Simulation summary

monoclinic Fe5Pd7 (C2/m) by r2SCAN+rVV10 -> DOS within ~0.4 eV of EF 0.648 states/eV per atom, spin polarization near the Fermi level -57.27 %, largest atomic spin magnetic moment 3.446 μ_B
MgZnAl (P-62m) by DFT-HSE06 -> DOS within ~0.4 eV of EF 0.294 states/eV per atom
monoclinic Sc6As2SeS3 (C2) by HSE03 -> DOS within ~0.4 eV of EF 0.379 states/eV per atom, alloy formation enthalpy from the Immm parent compounds Sc3AsSe2 and Sc3AsS2 1.439 meV atom⁻¹
Sc2Ir (Fd-3m) by optB86b-vdW -> DOS within ~0.4 eV of EF 0.806 states/eV per atom
2H-NbSe2 (P63/mmc), Mg substituting for Nb, 1 in 8 by MVS -> DOS within ~0.4 eV of EF 0.571 states/eV per atom
CaRh6As4 (P-6m2), neutral Rh vacancy (4-fold site), 33-atom cell by DFT-PBEsol -> DOS within ~0.4 eV of EF 0.469 states/eV per atom
cubic NbCo3C4 (Pm-3m) by DFT-HSE06 -> DOS within ~0.4 eV of EF 0.310 states/eV per atom, polycrystalline shear modulus in the Voigt-Reuss-Hill approximation 160.7 GPa, VRH Young's modulus 406.8 GPa, Poisson's ratio (Hill) 0.266, polycrystalline longitudinal elastic wave velocity vl 8.212 km s⁻¹, S-wave velocity of the polycrystalline material 4.639 km s⁻¹
Au2SnSb2 (R-3m), neutral Au vacancy, 35-atom cell by DFT-r2SCAN -> DOS within ~0.4 eV of EF 0.455 states/eV per atom
monoclinic Pd2Ag5 (C2/m), neutral point defect Pd_Ag (site 1 of 3), 28 atoms/cell by DFT-PBEsol -> DOS within ~0.4 eV of EF 0.298 states/eV per atom
monoclinic TaTi7Ru6Cu2 (Cm), dopants on nearby sites by DFT-r2SCAN -> DOS within ~0.4 eV of EF 0.516 states/eV per atom, binding energy Eb of the defect pair (negative for attraction) 0.051 eV
hexagonal Ca5Bi3 (P6_3/mcm), neutral point defect Va_Bi, 32 atoms/cell by DFT-r2SCAN -> DOS within ~0.4 eV of EF 0.320 states/eV per atom
TiTaNbRh (P4mm) by vdW-DF-cx -> DOS within ~0.4 eV of EF 0.823 states/eV per atom
Mg9Si5 (P63/m), Al substituting for Mg (11-fold site), 1 in 18 by r2SCAN+SOC -> DOS within ~0.4 eV of EF 0.142 states/eV per atom
TaSnSSe3 (P3m1), Bi substituting for S, 1 in 4 by rev-vdW-DF2 -> DOS within ~0.4 eV of EF 0.372 states/eV per atom
Ba2GeBi5 (I4mm), neutral Bi vacancy (5-fold site), 32-atom cell by optB88-vdW -> DOS within ~0.4 eV of EF 0.500 states/eV per atom
hexagonal YScPt4Al2 (P-6m2), neutral point defect Al_Y, 32 atoms/cell by DFT-PBEsol -> DOS within ~0.4 eV of EF 0.462 states/eV per atom